the gas-phase dissociation AlMe(OSiMe3)⁺ (rearranged) → AlMe + OSiMe3⁺ (rearranged) by ωB97M-V//ωB97X-D3(BJ) (remark: not checked against measurements) -> E_diss at 0 K 3.98 eV